Computed values

HSE06 hybrid DFT run on an As vacancy near the interface of Al2O3 on In0.5Ga0.5As(110), 0.6 Å into the In0.5Ga0.5As from interface 1, the upper (110) face of In0.5Ga0.5As against Al2O3, at a site bonded to 1 Al + 2 Ga + 1 In (remark: one site in one model; this method missed its lab check) finished: isotropic part of the 115In hyperfine tensor at the atom with the largest spin, charge state +2 = 2272.9 MHz
HSE06 hybrid DFT run on dangling orbital on indium coordinated by two As and one O in the vicinity of the interface that Al2O3 forms with the In-terminated (001) surface of InAs, 0.5 Å into the InAs from interface 2, the lower cation-terminated (001) face of InAs against Al2O3 (remark: one site in one model; this method missed its lab check) finished: isotropic part of the 115In hyperfine tensor at the atom with the largest spin, charge state 0 = 5903.7 MHz